## clean m-HfO₂(001), C atom (bonded to H, 2 C and Ru; one of 4 alike) of intact adsorbed Ru(EtCp)2, coverage 0.95 per nm²
HSE06 ΔSCF on r2SCAN+rVV10 geometries results
remark: its lab check passed, but had no case like this; the surface is metastable, as it has a lower form; partly dissociated, with a bond stretched by over 18%; a bond of the surface opens
BE(C 1s) relative to E_vac of the surface prior to adsorption (single-line experimental calibration): 290.43 eV